Computed values

ScTe3 [Cmcm]
functional: N12-SX
mean density of states in a window of roughly ±0.2 eV centred on E<sub>F</sub>: 0.167 states/eV per atom

MnCu3O4 [Fmmm]
functional: r2SCAN meta-GGA
remark: doubtful
mean density of states in a window of roughly ±0.4 eV centred on E<sub>F</sub>: 0.321 states/eV per atom
spin polarization near the Fermi level: -81.15 %

(001)-oriented Sc<sub>3</sub>GeS<sub>2</sub> surface [Immm], 22.3 Å slab
functional: HSE06 hybrid DFT
remark: doubtful: it includes the strain energy of another functional's geometry
γ<sub>surf</sub>: 1.08 J/m²

WSTe [Pm], sheet, 1 layer
functional: PET-OMat-S+D3(BJ) (machine-learned potential)
cleaving energy: 0.58 J/m²

anti-ThCr2Si2-type La<sub>2</sub>BiO<sub>2</sub>, point defect Ag<sub>Bi</sub>, site fraction 1/5
functional: HSE12s
mean density of states in a window of roughly ±0.4 eV centred on E<sub>F</sub>: 0.179 states/eV per atom

sudovikovite (platinum(IV) selenide)
functional: DFT-LDA
mean density of states in a window of roughly ±0.4 eV centred on E<sub>F</sub>: 0.259 states/eV per atom

B6P2AsSb3 [P3m1], neutral Sb vacancy (site 1 of 3), 48-atom cell, from the pure elements
functional: DFT-LDA
remark: doubtful: it includes the strain energy of another functional's geometry
defect formation enthalpy ΔH<sub>f</sub>: 4.90 eV

(11-20)-oriented Fe<sub>5</sub>Co surface [P-3m1], 7.9 Å slab
functional: HSE06 hybrid DFT
remark: doubtful: it includes the strain energy of another functional's geometry
γ<sub>surf</sub>: 2.23 J/m²

La<sub>2</sub>Pd<sub>4</sub>GaAl<sub>3</sub> [C222], point defect K<sub>La</sub>, site fraction 1/6
functional: DFT (PBEsol)
energy of substitution: 2.47 eV

(11-20)-oriented Zr<sub>2</sub>AlC surface [R-3m], 6.6 Å slab
functional: HSEsol
calculated bandgap: 0.00 eV

strontium diiodide [Pbca], point defect Te<sub>I</sub> (3-fold site), site fraction 1/16
functional: GAM
remark: doubtful: differences from other cells or methods may come from unequal k-meshes, smearings or other settings
maximum local spin moment: 0.408 Bohr magnetons

β1-Cu<sub>3</sub>Al
functional: LDA (VWN)
mean density of states in a window of roughly ±0.4 eV centred on E<sub>F</sub>: 0.267 states/eV per atom